bare anatase TiO2(101), surface O atom (bonded to 2 Ti, and to C of the adsorbate; 0.2 Å above the adsorbate-free surface's top heavy atom) beside intact adsorbed hexafluoroacetylacetone (enol), coverage 0.86 per nm²
functional: PBEsol ΔSCF on r2SCAN+rVV10 geometries
remark: its lab check passed, but had no case like this; at best metastable, as a reacted form is lower
O 1s core ionization energy (relative to the vacuum level of the surface with no adsorbate, calibrated using one experimental peak): 536.98 eV
O 1s binding energy shift relative to the substrate peak: 1.31 eV

hydroxylated monoclinic HfO2(-111), with 2.3 terminal OH and 2.3 bridging OH per nm², surface O atom (bonded to 2 Hf, and to Ir of the adsorbate; 0.7 Å below the adsorbate-free surface's top heavy atom) beside the adsorbed product of the step O-H* + Ir(acac)3 → O-Ir(acac)2* + Hacac, coverage 0.76 per nm²
functional: r2SCAN ΔSCF on r2SCAN+rVV10 geometries
remark: its lab check passed, but had no case like this; the product may have lower forms
O 1s core ionization energy (relative to the vacuum level of the surface with no adsorbate, calibrated using one experimental peak): 534.87 eV
O 1s binding energy shift relative to the substrate peak: -0.33 eV
O 1s core-level shift excluding final-state screening, relative to the same line of the substrate: -0.29 eV
final-state contribution to the O 1s core-level shift relative to the substrate peak: -0.04 eV